Computed values

Task: estimate the LDA result for perovskite LaLuO3 ((001) film at -3% biaxial strain, space group P21/m, pseudocubic axes a ≤ b, single domain at 0 K and fixed strain) (remark: not checked against measurements).
Answer: cross-plane relative permittivity ε$_{r}$ from the D–E chord between ±1 MV/cm 35.5, out-of-plane ΔP at 1 MV/cm 3.05 μC/cm² and volumetric energy storage density (ESD) at 1 MV/cm applied across the film thickness 1.54 J/cm³

Q: What does LDA give for perovskite SrTiO3 with 1 Ta for Ti and 1 N for O in 8 formula units (lowest arrangement found, stress-free, space group P1, pseudocubic axes a ≤ b ≤ c, single domain at 0 K and fixed strain) (remark: the same calculation in r2SCAN+rVV10 missed its lab check; seems to include a switch that may be irreversible; the cell is polar, so this may be a frozen ferroelectric's response; omits the quantum motion that keeps real SrTiO3 non-polar)?
A: The differential permittivity along a averaged over fields from −1 to +1 MV/cm is 191, the induced dipole moment per unit volume along a at 1 MV/cm (stiffer bias polarity) is 11.67 μC/cm², the capacitive energy density at an a-axis electric field of 1 MV/cm with the stiffer polarity is 4.51 J/cm³, the change in a-axis polarization from 0 to 1 MV/cm for the field polarity with the larger response is 22.07 μC/cm² and the W$_{st}$ (1 MV/cm, E ∥ a, softer sense) is 5.13 J/cm³.

Q: What does PBEsol give for TiO$_{2}$ in its rutile form (single-domain (001) film, -2% epitaxial strain, P42/mnm phase, parent rutile axes a ≤ b, T = 0 K, fixed strain) (remark: the same calculation in r2SCAN+rVV10 missed its lab check; undoped rutile TiO2 comes out much too soft)?
A: The cross-plane relative permittivity ε$_{r}$ from the D–E chord between ±1 MV/cm is 315, the out-of-plane ΔP at 1 MV/cm is 27.78 μC/cm² and the volumetric energy storage density (ESD) at 1 MV/cm applied across the film thickness is 11.62 J/cm³.

Q: What does LDA give for MgO in the B1 (NaCl) phase ((001) film coherently strained by -2% in plane, I4/mmm, pseudocubic frame with a ≤ b, monodomain at 0 K and fixed strain) (remark: not checked against measurements; r2SCAN+rVV10 misses the rise in permittivity seen in real (Be,Mg)O films)?
A: The cross-plane relative permittivity ε$_{r}$ from the D–E chord between ±1 MV/cm is 11.7, the out-of-plane ΔP at 1 MV/cm is 0.95 μC/cm² and the volumetric energy storage density (ESD) at 1 MV/cm applied across the film thickness is 0.48 J/cm³.

Task: estimate the r2SCAN+rVV10 with PBEsol's Born charges and ε∞ result for rutile TiO2 with 1 Nd for Ti and 1 interstitial H in 8 formula units (lowest arrangement found, stress-free, space group P1, the ideal rutile cell's axes a ≤ b, single domain at 0 K and fixed strain) (remark: this method missed its lab check; the rutile cell is partly reconstructed; the cell is polar, so this may be a frozen ferroelectric's response; undoped rutile TiO2 comes out much too soft).
Answer: effective k value along c over ±1 MV/cm 56.1, induced polarization at 1 MV/cm in the stiffer direction along the c axis 4.87 μC/cm², stored energy density at 1 MV/cm along c (stiffer field polarity) 2.41 J/cm³, dielectric polarization induced by a c-axis bias of 1 MV/cm of the softer polarity 4.89 μC/cm² and c-axis energy storage density (ESD) at 1 MV/cm for the softer polarity 2.43 J/cm³

Q: What does PBEsol give for rutile-type TiO$_{2}$ with 1 Sc and 1 Sb substituted on the Ti sublattice per 8-formula-unit cell (lowest arrangement found, stress-free, space group C2/m, the ideal rutile cell's axes a ≤ b, single domain at 0 K and fixed strain) (remark: the same calculation in r2SCAN+rVV10 missed its lab check; undoped rutile TiO2 comes out much too soft)?
A: The effective k value along c over ±1 MV/cm is 186, the polarization change ΔP along c under an applied field of 1 MV/cm is 16.41 μC/cm² and the stored energy density at 1 MV/cm along the c axis is 7.05 J/cm³.

Task: estimate the r2SCAN+rVV10 with PBEsol's Born charges and ε∞ result for rutile-type TiO$_{2}$ with 1 Mg and 2 Ta substituted on the Ti sublattice per 16-formula-unit cell (most stable configuration found, fully relaxed cell, monoclinic Cm, parent rutile axes with a ≤ b, monodomain, constant strain, T = 0 K) (remark: this method missed its lab check; the rutile cell can't hold a distortion that may lower it; functionals disagree on how polar it is; the cell is polar, so this may be a frozen ferroelectric's response; undoped rutile TiO2 comes out much too soft).
Answer: effective k value along c over ±1 MV/cm 247, induced polarization at 1 MV/cm in the stiffer direction along the c axis 16.90 μC/cm², stored energy density at 1 MV/cm along c (stiffer field polarity) 6.99 J/cm³, dielectric polarization induced by a c-axis bias of 1 MV/cm of the softer polarity 26.58 μC/cm² and c-axis energy storage density (ESD) at 1 MV/cm for the softer polarity 9.46 J/cm³

Q: What does LDA give for perovskite SrTiO$_{3}$ with 4 Sr replaced by Ca in a supercell of 8 formula units (one quasi-random cell, (001) film clamped to the lattice of SrMoO3, space group Pm, pseudocubic axes a ≤ b, single domain at 0 K and fixed strain) (remark: the same calculation in r2SCAN+rVV10 missed its lab check; the perovskite cell's tilts and polarity may come from its cation order; for one orientation of the dopants; the cell is polar, so this may be a frozen ferroelectric's response; omits the quantum motion that keeps real SrTiO3 non-polar)?
A: The cross-plane relative permittivity ε$_{r}$ from the D–E chord between ±1 MV/cm is 52.2, the out-of-plane ΔP at 1 MV/cm is 4.54 μC/cm² and the volumetric energy storage density (ESD) at 1 MV/cm applied across the film thickness is 2.27 J/cm³.

Q: What does LDA give for perovskite CaTiO3 with 7 Zr for Ti in 8 formula units (one quasi-random cell, stress-free, space group P-1, pseudocubic axes a ≤ b ≤ c, single domain at 0 K and fixed strain) (remark: not checked against measurements; r2SCAN+rVV10 overestimates undoped CaTiO3's permittivity)?
A: The differential permittivity along a averaged over fields from −1 to +1 MV/cm is 68.6, the induced polarization along the a axis at E = 1 MV/cm is 5.99 μC/cm² and the stored energy density at 1 MV/cm along a is 2.87 J/cm³.

Task: estimate the PBEsol result for rutile TiO2 with 2 In for Ti and 1 Mo for Ti in 8 formula units (lowest arrangement found, stress-free, space group Imm2, the ideal rutile cell's axes a ≤ b, single domain at 0 K and fixed strain) (remark: the same calculation in r2SCAN+rVV10 missed its lab check; the cell is polar, so this may be a frozen ferroelectric's response; undoped rutile TiO2 comes out much too soft).
Answer: b-axis large-signal dielectric constant κ for a ±1 MV/cm field swing 68.8, change in b-axis polarization from 0 to 1 MV/cm, for the stiffer sign of the field 5.99 μC/cm², W$_{st}$ (1 MV/cm, E ∥ b, stiffer sense) 2.78 J/cm³, field-induced polarization at 1 MV/cm along b in the softer sense 6.01 μC/cm² and stored energy density at 1 MV/cm along the b axis for the softer field polarity 2.81 J/cm³

Q: What does LDA give for Zr-doped rutile TiO$_{2}$ (1 Zr replacing Ti in 8 formula units) ((110) film at +2% biaxial strain, space group Cm, the ideal rutile cell's axes a ≤ b, single domain at 0 K and fixed strain) (remark: the same calculation in r2SCAN+rVV10 missed its lab check; functionals disagree on how polar it is; for one orientation of the dopants; the cell is polar, so this may be a frozen ferroelectric's response; its symmetry isn't settled; undoped rutile TiO2 comes out much too soft)?
A: The cross-plane relative permittivity ε$_{r}$ from the D–E chord between ±1 MV/cm is 88.1, the out-of-plane ΔP at 1 MV/cm is 7.71 μC/cm² and the volumetric energy storage density (ESD) at 1 MV/cm applied across the film thickness is 3.81 J/cm³.

Task: estimate the r2SCAN+rVV10 with PBEsol's Born charges and ε∞ result for anatase TiO$_{2}$:Y (4 Y replacing Ti, 2 O vacancies, 8-formula-unit cell) (lowest-energy configuration found, relaxed to zero stress, space group C2/c, parent anatase axes with a ≤ b, single domain at 0 K and constant strain) (remark: this method missed its lab check; the anatase cell is probably only metastable; the anatase cell is partly reconstructed).
Answer: b-axis large-signal dielectric constant κ for a ±1 MV/cm field swing 15.7, ΔP$_{b}$ from 0 to 1 MV/cm (E ∥ b) 1.30 μC/cm² and energy storage density at 1 MV/cm along b 0.65 J/cm³

Q: What does PBEsol give for rutile TiO2 with 6 Sn for Ti in 8 formula units (one quasi-random cell, stress-free, space group Cm, the ideal rutile cell's axes a ≤ b, single domain at 0 K and fixed strain) (remark: the same calculation in r2SCAN+rVV10 missed its lab check; functionals disagree on whether it's polar; seems to include a switch that may be irreversible; undoped rutile TiO2 comes out much too soft)?
A: The b-axis large-signal dielectric constant κ for a ±1 MV/cm field swing is 87.6, the change in b-axis polarization from 0 to 1 MV/cm, for the stiffer sign of the field is 2.44 μC/cm², the W$_{st}$ (1 MV/cm, E ∥ b, stiffer sense) is 1.18 J/cm³, the field-induced polarization at 1 MV/cm along b in the softer sense is 12.89 μC/cm² and the stored energy density at 1 MV/cm along the b axis for the softer field polarity is 1.33 J/cm³.

Q: What does r2SCAN+rVV10 with PBEsol's Born charges and ε∞ give for Ce-substituted anatase TiO$_{2}$ (1 Ce on Ti sites per 8 formula units) (stress-free, space group Cmm2, the ideal anatase cell's axes a ≤ b, single domain at 0 K and fixed strain) (remark: this method missed its lab check; functionals give different space groups; the cell is polar, so this may be a frozen ferroelectric's response)?
A: The differential permittivity along a averaged over fields from −1 to +1 MV/cm is 86.9, the induced polarization along the a axis at E = 1 MV/cm is 7.61 μC/cm² and the stored energy density at 1 MV/cm along a is 2.93 J/cm³.

Q: What does LDA give for (In, F) co-doped rutile TiO$_{2}$ with 1 In replacing Ti and 1 F replacing O in 8 formula units (most stable configuration found, fully relaxed cell, monoclinic Cm, parent rutile axes with a ≤ b, monodomain, constant strain, T = 0 K) (remark: the same calculation in r2SCAN+rVV10 missed its lab check; undoped rutile TiO2 comes out much too soft)?
A: The b-axis large-signal dielectric constant κ for a ±1 MV/cm field swing is 116, the change in b-axis polarization from 0 to 1 MV/cm, for the stiffer sign of the field is 9.48 μC/cm², the W$_{st}$ (1 MV/cm, E ∥ b, stiffer sense) is 4.48 J/cm³, the field-induced polarization at 1 MV/cm along b in the softer sense is 10.86 μC/cm² and the stored energy density at 1 MV/cm along the b axis for the softer field polarity is 5.28 J/cm³.

Task: estimate the LDA result for perovskite PbTiO3 ((001) film at +2% biaxial strain, space group Amm2, pseudocubic axes a ≤ b, single domain at 0 K and fixed strain) (remark: the same calculation in r2SCAN+rVV10 missed its lab check; the cell is polar, so this may be a frozen ferroelectric's response).
Answer: cross-plane relative permittivity ε$_{r}$ from the D–E chord between ±1 MV/cm 149, out-of-plane ΔP at 1 MV/cm 13.06 μC/cm² and volumetric energy storage density (ESD) at 1 MV/cm applied across the film thickness 6.38 J/cm³

Q: What does LDA give for (Ga, Cl) co-doped anatase TiO$_{2}$ (1 Ga_Ti + 1 Cl_O in 16 f.u.) (lowest-energy configuration found, relaxed to zero stress, space group P1, parent anatase axes with a ≤ b, single domain at 0 K and constant strain) (remark: the same calculation in r2SCAN+rVV10 missed its lab check; the cell is polar, so this may be a frozen ferroelectric's response)?
A: The b-axis large-signal dielectric constant κ for a ±1 MV/cm field swing is 54.8, the change in b-axis polarization from 0 to 1 MV/cm, for the stiffer sign of the field is 4.51 μC/cm², the W$_{st}$ (1 MV/cm, E ∥ b, stiffer sense) is 2.23 J/cm³, the field-induced polarization at 1 MV/cm along b in the softer sense is 5.01 μC/cm² and the stored energy density at 1 MV/cm along the b axis for the softer field polarity is 2.59 J/cm³.

Task: estimate the LDA result for a rutile-type TiO$_{2}$–SnO$_{2}$ superlattice with (100) interfaces (1 and 1 cation planes in turn, stress-free, space group Cmm2, the ideal rutile cell's axes, single domain at 0 K and fixed strain) (remark: the same calculation in r2SCAN+rVV10 missed its lab check; the cell is polar, so this may be a frozen ferroelectric's response; undoped rutile TiO2 comes out much too soft).
Answer: ε$_{r}$ (E ⊥ layers, between ±1 MV/cm) 22.1, field-induced out-of-plane polarization at 1 MV/cm 1.87 μC/cm² and capacitive energy density with an electric field of 1 MV/cm across the layers 0.93 J/cm³

Q: What does LDA give for perovskite-structured SrTiO$_{3}$ ((001) film clamped to the lattice of SrVO3, space group I4cm, pseudocubic axes a ≤ b, single domain at 0 K and fixed strain) (remark: the same calculation in r2SCAN+rVV10 missed its lab check; seems to include a switch that may be irreversible; the cell is polar, so this may be a frozen ferroelectric's response; omits the quantum motion that keeps real SrTiO3 non-polar)?
A: The cross-plane relative permittivity ε$_{r}$ from the D–E chord between ±1 MV/cm is 271, the out-of-plane induced polarization at 1 MV/cm (stiffer sense) is 5.94 μC/cm² and the capacitive energy density at 1 MV/cm (E ⊥ film plane, stiffer bias direction) is 2.70 J/cm³.

Q: What does r2SCAN+rVV10 with PBEsol's Born charges and ε∞ give for (Ga, Sb) co-doped anatase TiO$_{2}$ (4 Ga_Ti + 4 Sb_Ti in 8 f.u.) (lowest-energy configuration found, relaxed to zero stress, space group P2/c, parent anatase axes with a ≤ b, single domain at 0 K and constant strain) (remark: this method missed its lab check)?
A: The b-axis large-signal dielectric constant κ for a ±1 MV/cm field swing is 11.2, the ΔP$_{b}$ from 0 to 1 MV/cm (E ∥ b) is 0.90 μC/cm² and the energy storage density at 1 MV/cm along b is 0.45 J/cm³.

Task: estimate the r2SCAN+rVV10 with PBEsol's Born charges and ε∞ result for MgO:Be (rock salt, 8 Be_Mg in 16 f.u.) (single SQS realization, relaxed to zero stress then held at constant strain, P1 symmetry, a ≤ b ≤ c in the pseudocubic frame, monodomain state at 0 K) (remark: not checked against measurements; the rock-salt cell is probably only metastable; r2SCAN+rVV10 misses the rise in permittivity seen in real (Be,Mg)O films).
Answer: b-axis large-signal dielectric constant κ for a ±1 MV/cm field swing 17.4, change in b-axis polarization from 0 to 1 MV/cm, for the stiffer sign of the field 1.40 μC/cm², W$_{st}$ (1 MV/cm, E ∥ b, stiffer sense) 0.69 J/cm³, field-induced polarization at 1 MV/cm along b in the softer sense 1.51 μC/cm² and stored energy density at 1 MV/cm along the b axis for the softer field polarity 0.77 J/cm³

Q: What does LDA give for perovskite SrTiO$_{3}$ with 1 Ti replaced by Sn in a supercell of 8 formula units (stress-free, space group R3, pseudocubic axes a ≤ b ≤ c, single domain at 0 K and fixed strain) (remark: the same calculation in r2SCAN+rVV10 missed its lab check; seems to include a switch that may be irreversible; the cell is polar, so this may be a frozen ferroelectric's response; omits the quantum motion that keeps real SrTiO3 non-polar)?
A: The effective k value along c over ±1 MV/cm is 182, the induced polarization at 1 MV/cm in the stiffer direction along the c axis is 9.80 μC/cm², the stored energy density at 1 MV/cm along c (stiffer field polarity) is 3.92 J/cm³, the dielectric polarization induced by a c-axis bias of 1 MV/cm of the softer polarity is 22.34 μC/cm² and the c-axis energy storage density (ESD) at 1 MV/cm for the softer polarity is 4.02 J/cm³.

Q: What does LDA give for perovskite SrTiO$_{3}$ with 1 Ti replaced by Hf in a supercell of 4 formula units ((001) thin film at an equibiaxial strain of +2%, P1 phase, pseudocubic coordinates with a ≤ b, single-domain response at fixed strain and 0 K) (remark: the same calculation in r2SCAN+rVV10 missed its lab check; for one orientation of the dopants; seems to include a switch that may be irreversible; the cell is polar, so this may be a frozen ferroelectric's response; omits the quantum motion that keeps real SrTiO3 non-polar)?
A: The cross-plane relative permittivity ε$_{r}$ from the D–E chord between ±1 MV/cm is 143, the out-of-plane induced polarization at 1 MV/cm (stiffer sense) is 6.03 μC/cm² and the capacitive energy density at 1 MV/cm (E ⊥ film plane, stiffer bias direction) is 2.72 J/cm³.

Task: estimate the PBEsol result for RP-structured Sr$_{2}$TiO$_{4}$ ((001) film at +2% biaxial strain, space group Fmm2, the ideal Ruddlesden-Popper cell's axes a ≤ b, single domain at 0 K and fixed strain) (remark: the same calculation in r2SCAN+rVV10 missed its lab check; functionals disagree on whether it's polar; the cell is polar, so this may be a frozen ferroelectric's response).
Answer: cross-plane relative permittivity ε$_{r}$ from the D–E chord between ±1 MV/cm 17.9, out-of-plane ΔP at 1 MV/cm 1.50 μC/cm² and volumetric energy storage density (ESD) at 1 MV/cm applied across the film thickness 0.75 J/cm³

Q: What does r2SCAN+rVV10 with PBEsol's Born charges and ε∞ give for Ti-site co-substituted SrTiO$_{3}$ perovskite (1 In + 1 Ta, 8-f.u. cell) (lowest-energy config. found, stress = 0, SG P1, pseudocubic a ≤ b ≤ c, single domain, 0 K, const. strain) (remark: this method missed its lab check; functionals give different space groups; seems to include a switch that may be irreversible; the cell is polar, so this may be a frozen ferroelectric's response; omits the quantum motion that keeps real SrTiO3 non-polar)?
A: The differential permittivity along a averaged over fields from −1 to +1 MV/cm is 163, the induced dipole moment per unit volume along a at 1 MV/cm (stiffer bias polarity) is 9.79 μC/cm², the capacitive energy density at an a-axis electric field of 1 MV/cm with the stiffer polarity is 3.88 J/cm³, the change in a-axis polarization from 0 to 1 MV/cm for the field polarity with the larger response is 18.84 μC/cm² and the W$_{st}$ (1 MV/cm, E ∥ a, softer sense) is 3.90 J/cm³.

Q: What does LDA give for perovskite-structured KTaO$_{3}$ ((001) film coherently strained by -3% in plane, I4cm, pseudocubic frame with a ≤ b, monodomain at 0 K and fixed strain) (remark: the same calculation in r2SCAN+rVV10 missed its lab check; functionals give different space groups; the cell is polar, so this may be a frozen ferroelectric's response; the soft mode is very sensitive to the pseudopotentials)?
A: The cross-plane relative permittivity ε$_{r}$ from the D–E chord between ±1 MV/cm is 25.1, the out-of-plane induced polarization at 1 MV/cm (stiffer sense) is 2.04 μC/cm² and the capacitive energy density at 1 MV/cm (E ⊥ film plane, stiffer bias direction) is 0.98 J/cm³.

Task: estimate the PBEsol result for perovskite-structured GdScO$_{3}$ (stress-free Pnma structure, pseudocubic axes a ≤ b ≤ c, single domain, 0 K, constant strain) (remark: not checked against measurements).
Answer: effective k value along c over ±1 MV/cm 28.5, polarization change ΔP along c under an applied field of 1 MV/cm 2.43 μC/cm² and stored energy density at 1 MV/cm along the c axis 1.22 J/cm³

Task: estimate the LDA result for (Ga, W) co-doped anatase TiO$_{2}$ (2 Ga_Ti + 1 W_Ti in 8 f.u.) (lowest-energy config. found, zero-stress cell, s.g. Cm, ideal-anatase axes a ≤ b, monodomain, const. strain, 0 K) (remark: the same calculation in r2SCAN+rVV10 missed its lab check).
Answer: b-axis large-signal dielectric constant κ for a ±1 MV/cm field swing 36.0, change in b-axis polarization from 0 to 1 MV/cm, for the stiffer sign of the field 3.07 μC/cm², W$_{st}$ (1 MV/cm, E ∥ b, stiffer sense) 1.51 J/cm³, field-induced polarization at 1 MV/cm along b in the softer sense 3.13 μC/cm² and stored energy density at 1 MV/cm along the b axis for the softer field polarity 1.56 J/cm³

Q: What does r2SCAN+rVV10 with PBEsol's Born charges and ε∞ give for TiO$_{2}$:Sc (rutile, 2 Sc_Ti + 1 V_O in 8 f.u.) ((101) layer lattice-matched by strain to SnO$_{2}$, lowest in energy of the arrangements tried, space group P1, parent rutile cell axes, single domain under constant strain at 0 K) (remark: this method missed its lab check; undoped rutile TiO2 comes out much too soft)?
A: The cross-plane relative permittivity ε$_{r}$ from the D–E chord between ±1 MV/cm is 39.2, the out-of-plane induced polarization at 1 MV/cm (stiffer sense) is 3.38 μC/cm² and the capacitive energy density at 1 MV/cm (E ⊥ film plane, stiffer bias direction) is 1.68 J/cm³.

Q: What does PBEsol give for Si-substituted anatase TiO$_{2}$ (1 Si on Ti sites per 8 formula units) (stress-free, space group P-42m, the ideal anatase cell's axes a ≤ b, single domain at 0 K and fixed strain) (remark: the same calculation in r2SCAN+rVV10 missed its lab check)?
A: The b-axis large-signal dielectric constant κ for a ±1 MV/cm field swing is 45.5, the ΔP$_{b}$ from 0 to 1 MV/cm (E ∥ b) is 3.94 μC/cm² and the energy storage density at 1 MV/cm along b is 1.96 J/cm³.

Task: estimate the r2SCAN+rVV10 with PBEsol's Born charges and ε∞ result for perovskite CaTiO$_{3}$ with 1 Ti replaced by Sn in a supercell of 8 formula units (stress-free, space group P1, pseudocubic axes a ≤ b ≤ c, single domain at 0 K and fixed strain) (remark: this method missed its lab check; functionals disagree on how polar it is; the cell is polar, so this may be a frozen ferroelectric's response; r2SCAN+rVV10 overestimates undoped CaTiO3's permittivity).
Answer: differential permittivity along a averaged over fields from −1 to +1 MV/cm 152, induced dipole moment per unit volume along a at 1 MV/cm (stiffer bias polarity) 13.30 μC/cm², capacitive energy density at an a-axis electric field of 1 MV/cm with the stiffer polarity 5.20 J/cm³, change in a-axis polarization from 0 to 1 MV/cm for the field polarity with the larger response 13.51 μC/cm² and W$_{st}$ (1 MV/cm, E ∥ a, softer sense) 4.89 J/cm³

Q: What does LDA give for perovskite SrTiO$_{3}$ with 4 Sr replaced by Ca in a supercell of 8 formula units (one quasi-random cell, (001) film at +2% biaxial strain, space group Pm, pseudocubic axes a ≤ b, single domain at 0 K and fixed strain) (remark: the same calculation in r2SCAN+rVV10 missed its lab check; the perovskite cell's tilts and polarity may come from its cation order; for one orientation of the dopants; the cell is polar, so this may be a frozen ferroelectric's response; omits the quantum motion that keeps real SrTiO3 non-polar)?
A: The cross-plane relative permittivity ε$_{r}$ from the D–E chord between ±1 MV/cm is 61.0, the out-of-plane ΔP at 1 MV/cm is 5.31 μC/cm² and the volumetric energy storage density (ESD) at 1 MV/cm applied across the film thickness is 2.65 J/cm³.